Within PET-OMAD-S (machine-learned potential), intermetallic YIr₂Zn₃ (No. 191) is found to have a lowest optical phonon at the zone centre (negative if imaginary) of 75.03 cm⁻¹.
intermetallic ZrV₅ (No. 65) was studied in GGA-PBEsol, where its lowest optical phonon at the zone centre (negative if imaginary) equals 58.90 cm⁻¹.
intermetallic RhPt₅Ru₄ (No. 123) was studied in GGA-PBEsol, where its lowest optical phonon at the zone centre (negative if imaginary) equals 53.65 cm⁻¹.
Within MACE-MPA-0 (machine-learned potential), BaSrPbRuO₆ (No. 216) (remark: not the ground state) is found to have a lowest optical phonon at the zone centre (negative if imaginary) of -180.0 cm⁻¹.
Within SevenNet-0 (machine-learned potential), intermetallic NiIrSn₈ (No. 21) is found to have a lowest optical phonon at the zone centre (negative if imaginary) of 38.59 cm⁻¹.
Li2NbVS4 (P-6m2) was studied in r2SCAN meta-GGA, where its lowest optical phonon at the zone centre (negative if imaginary) equals 65.39 cm⁻¹.
Within GGA-PBEsol, InAl2GaAs2Bi2 (Cm) is found to have a lowest optical phonon at the zone centre (negative if imaginary) of 24.27 cm⁻¹, a reflectance at 589 nm of 45.11 %, a refractive index at 589 nm of 4.520, an extinction coefficient at 589 nm of 1.571, a refractive index at 193 nm of 0.852 and an extinction coefficient at 193 nm of 2.245.
C₃H₂₀N₄O₁₀ (No. 42) (at 1 GPa) was studied in rVV10, where its lowest optical phonon at the zone centre (negative if imaginary) equals 66.35 cm⁻¹.
Within rVV10, C₅H₄I₂OS₂ (No. 15) is found to have a lowest optical phonon at the zone centre (negative if imaginary) of 36.89 cm⁻¹.
thallium copper selenide (TlCuSe) (No. 129) was studied in DFT-LDA, where its lowest optical phonon at the zone centre (negative if imaginary) equals 28.20 cm⁻¹.
Within EAM (force field), intermetallic Pt₂Cu₄Al (No. 160) is found to have a lowest optical phonon at the zone centre (negative if imaginary) of 34.58 cm⁻¹.
double perovskite Ca₂LaTaO₆ was studied in MACE-MPA-0 (machine-learned potential), where its lowest optical phonon at the zone centre (negative if imaginary) equals -41.13 cm⁻¹.
Within PET-MAD-S 1.6 (machine-learned potential), lead magnesium sulfide (Pb₃MgS₄) (No. 31) is found to have a lowest optical phonon at the zone centre (negative if imaginary) of 17.94 cm⁻¹.
Within HSE06 hybrid DFT, calcium iron cobalt carbide (CaFeCoC₂) (No. 119) is found to have a lowest optical phonon at the zone centre (negative if imaginary) of 128.0 cm⁻¹.
intermetallic Ti₅FeZn₄ (No. 123) was studied in r2SCAN meta-GGA (remark: doubtful), where its lowest optical phonon at the zone centre (negative if imaginary) equals 71.18 cm⁻¹.
Within MACE-MPA-0 (machine-learned potential), ruthenium aluminum silicide (Ru₁₂AlSi₃) (No. 123) is found to have a lowest optical phonon at the zone centre (negative if imaginary) of -77.43 cm⁻¹.